First-principles data

Q: What does r²SCAN give for a free-standing 1.16 nm thick (100) film of TaP (space group I41md) (7 atomic layers) (remark: magnetic here, unlike the bulk, perhaps spuriously)?
A: The DOS at E_F is 0.251 states/(eV atom).

Q: What does PBE0-D3(BJ)//ωB97X-D3(BJ) give for the gas-phase oxidative addition of NH3 to Ni(PF3)3 to form NiH(NH2)(PF3)3 (remark: the same calculation in ωB97M-V missed its lab check on transition metals' reaction enthalpies; a species has a lower, rearranged form; a species is a high-lying triplet, not what would really form)?
A: The molar reaction enthalpy Δ_rH at T = 298 K is 176.1 kJ mol⁻¹.

Q: What does HSE06 on r2SCAN geometries give for an H atom (neighbours In at 1.86 Å (which has 4 O), Zn at 1.87 Å (3 O), In at 2.27 Å (6 O); nearest O at 2.41 and 2.47 Å) at interstitial H (charge -1; as H on metal; nearest metals In at 1.9 Å, Zn at 1.9 Å, In at 2.3 Å, Ga at 3.1 Å and In at 3.3 Å) in InGaZnO4 (amorphous, low density, 4.75 g/cm³) (remark: such values missed their lab check, which had only other elements; a learned potential made the glass; usually not the lowest form at this charge; includes a lasting rearrangement of the glass)?
A: The C_Q(²H) is 0.035 MHz and the asymmetry parameter of the nuclear quadrupole interaction is 0.64.

Q: What does r²SCAN give for Al on Si's site next to interstitial F in 4H-SiC (space group P63mc) (4H polytype, charge 0, Cs symmetry, atom: the defect's F, with 1 C and 1 Al as neighbours)?
A: The C–F–Al bond angle is 152 °.